Q: What does r2SCAN+rVV10 give for C₄₉H₂₆ (P1)?
A: The electron mass (at 3° from [10−1]) is 1.4 m_e and the electron mass (at 19° from [1−10]) is 20 m_e.

Q: What does r2SCAN+rVV10 give for Rb₂PbCd₂Te₄ (C2/m)?
A: The electron mass (along b) is 0.27 m_e, the electron mass (at 3° from a) is 0.35 m_e and the electron mass (at 3° from the normal to the ab plane) is 2.3 m_e.

Q: What does r2SCAN give for FrAuH₃ (I4/mmm)?
A: The electron mass (in the ab plane) is 0.44 m_e and the electron mass (along c) is 0.41 m_e.

Q: What does r2SCAN give for α-sodium azide?
A: The electron mass (at 2° from the normal to the ab plane) is 0.50 m_e, the electron mass (at 2° from a) is 2.2 m_e and the electron mass (along b) is 2.6 m_e.

Task: estimate the r2SCAN result for YCuHfS₄ (Imma).
Answer: electron mass (along a) 0.26 m_e, electron mass (along b) 0.27 m_e and electron mass (along c) 0.28 m_e

Task: estimate the r2SCAN result for SrTiTeO₆ (P312).
Answer: electron mass (in the ab plane) 0.70 m_e and electron mass (along c) 3.5 m_e

Q: What does r2SCAN give for silver chromium disulfide (AgCrS₂) (R3m)?
A: The electron mass (in the ab plane) is 0.62 m_e and the electron mass (along c) is 0.98 m_e.

Task: estimate the r2SCAN result for TlEr2Cu3S5 (Cmcm).
Answer: electron mass (along a) 0.55 m_e, electron mass (along b) 1.9 m_e and electron mass (along c) 2.0 m_e

Task: estimate the r2SCAN+rVV10 result for diaboleite (Pb₂Cu(OH)₄Cl₂).
Answer: electron mass (in the ab plane) 17 m_e and electron mass (along c) 15 m_e

Q: What does r2SCAN+rVV10 give for Cs₃OF (P2₁/m)?
A: The electron mass (along b) is 0.45 m_e, the electron mass (at 11° from a) is 0.46 m_e and the electron mass (at 11° from the normal to the ab plane) is 0.59 m_e.

Task: estimate the r2SCAN+U+rVV10 result for NH₄WCl₆ (C2/c).
Answer: electron mass (along a) 1.8 m_e and electron mass (along b) 5.5 m_e

Task: estimate the r2SCAN+rVV10 result for K4OI2 (I4/mmm).
Answer: electron mass (in the ab plane) 0.35 m_e and electron mass (along c) 0.40 m_e